Simulation summary

With PBEsol, we obtain for Sc₂AlInN₄ (space group Pmm2, #25) ((001) biaxial strain, ε = -0.8%) an effective mass of electrons of 0.54 mₑ. As measured, SiO2 (amorphous) has an electron mass of 0.5 m_e (film, tunnelling effective mass, thermally grown thin oxide, Fowler-Nordheim tunnelling). With PBEsol, we obtain for β-quartz SiO₂ (under uniaxial strain of +1% in the [0001] direction) an effective mass of electrons of 0.52 mₑ. Calculations on a 2D form of InI with PBE yield an effective mass of electrons of 0.24 mₑ. With r2SCAN, we obtain for LiBiTeO6 (space group Imma) (+1.5% biaxial strain in the (001) plane, other dimensions held) an effective mass of electrons of 0.38 mₑ. With PBE, we obtain for WMoS₄ (space group Cm, #8) ((100) biaxial strain, ε = -3.6%) (remark: doubtful) an effective mass of electrons of 0.50 mₑ. With PBEsol, we obtain for KYO2 (space group R-3m) an effective mass of electrons of 0.70 mₑ. With PBEsol, we obtain for CdSbAlS₄ (space group I4̄, #82) an effective mass of electrons of 0.47 mₑ. With PW91, we obtain for Sr2HfPbO6 (space group I4/m) an effective mass of electrons of 0.38 mₑ. Calculations on BaSrTi₂O₆ (space group Fm3̄m, #225) (+1.5% equibiaxial strain in (001), other strain components zero) with GLLB-SC yield an effective mass of electrons of 0.79 mₑ. Calculations on Mg₆SeTe₅ (space group Cmmm, #65) with PBEsol yield an effective mass of electrons of 0.22 mₑ. With PBE, we obtain for CaBaZr₂O₆ (space group Amm2, #38) an effective mass of electrons of 0.70 mₑ. With r2SCAN, we obtain for Ge₃SnI₈ (space group P3m1, #156) an effective mass of electrons of 0.33 mₑ. Calculations on Rb₂KAsF₆ (space group Fm3̄m, #225) with PBEsol yield an effective mass of electrons of 1.28 mₑ. Calculations on Mo₄SeTe₇ (space group P3m1, #156) with LDA (remark: doubtful) yield an effective mass of electrons of 0.80 mₑ. Calculations on InAl₄Sb₅ (space group Cm, #8) with PBE (remark: doubtful) yield an effective mass of electrons of 0.20 mₑ. Calculations on BaAl2TiO6 (space group P4/mmm) (on the lattice of SrAl2TiO6) with r2SCAN yield an effective mass of electrons of 0.99 mₑ.